Calculated properties

According to r2SCAN+rVV10, one S atom on free-standing monolayer h-BN with a single B vacancy (remark: only between two bound sites, not for getting free; leaving the opening costs more) has a zero-point correction to the barrier to pass through the sheet from where it lands of -0.01 eV.